compound  space group  case  method  remark  result
monoclinic PdFeBi2O6  No. 14  -  r²SCAN+U+rVV10  -  volume 12.2 Å³/atom
monoclinic V2Bi2O7  No. 9  -  r²SCAN+U  -  volume 12.8 Å³/atom
MgZn3Al4O10  Pmc21  no spin  DFT (r2SCAN)  -  energy of formation -2.69 eV/atom
tetragonal CoLa2N2  No. 139  -  DFT (r2SCAN)  the magnetic order is undecided  largest atomic moment 1.50 μB; magnetisation 0.00 T; size of the spin polarisation at Fermi level 0.00 %; lead of parallel spins over the best other order -1.1 meV per magnetic atom